{"formula": "monoclinic BaTiO₃", "sg": "C2/c", "xc": "r2SCAN + SOC", "valence spin splitting [meV]": 0.00, "valence spin splitting coefficient α [eV Å]": 0.00, "conduction spin splitting [meV]": 0.00, "conduction spin splitting coefficient α [eV Å]": 0.00}